DFT results

HSEsol predicts that In substituting for Al (7-fold site) in Sr3Au2Al7 in C2/m (1 in 21) has an electronic DOS in a window of about ±0.4 eV centered on the Fermi energy of 0.352 states/eV per atom.
SevenNet-0 (machine-learned potential) gives Ba substituting for Rb in RbBS3 in P21/c (1 in 8) a ΔE_sub of -1.7 eV.